{"compound": "β-Si3N4", "space_group": "P63/m, hexagonal", "system": "nearest-neighbor Mg_Si–Si_N pair, charge -2, spin 1/2, on the N site with 3 Si at a mean 1.74 Å, about Cs symmetry, nucleus: Mg with 4 N at 1.89 to 2.29 Å and 1 Si at 2.46 Å, part of the defect, 2.46 Å from the atom with the most spin", "method": "PBEsol on HSE06 geometries", "²⁵Mg nuclear quadrupole coupling constant [MHz]": 20.1, "atomic spin population (Voronoi partitioning) [electrons]": 0.099}
{"compound": "Ge(100)-(2×1) with one OH and one H per dimer, all OH on the same side of the dimer row", "system": "reaction O-H* + TiCl4 → O-TiCl3* + HCl (first ligand exchange), 1.28 nm² cell", "method": "r2SCAN+rVV10", "remark": "not checked against measurements", "ΔE_ads before reaction (negative if bound) [eV]": -1.20, "energy of the separated products relative to the separated reactants [eV]": -0.49, "energy change from separated reactants to products still adsorbed on the surface [eV]": -0.79, "desorption energy of the gas-phase product [eV]": 0.30}